tetragonal ordered Sn0.5Si0.5O2 in I41md; rigid-ion Morse (force field); highest zone-center phonon frequency of the computed cell 994.3 cm^-1